Simulation summary

crystal; system; theory; remark; number of contacts per unit area between film Al and electrode Hf atoms [per nm²]; shortest contact distance between film Al and electrode Hf atoms [Å]; avg. contact length, film Al to electrode Hf [Å]; number of contacts per unit area between film Y and electrode Hf atoms [per nm²]; shortest contact distance between film Y and electrode Hf atoms [Å]; avg. contact length, film Y to electrode Hf [Å]
a shorted capacitor of wurtzite Al0.75Y0.25N (0001) between N-ended HfN(111) electrodes; 8 cation planes thick, ordered alloy with zigzag chains of the rarer cation, rock-salt HfN strained to fit the film, abrupt single-domain model, at the interface that the polarization points toward; r2SCAN+rVV10; "not checked against measurements; an electrode reconstructed"; 21.5; 3.42; 3.50; 8.1; 3.60; 3.64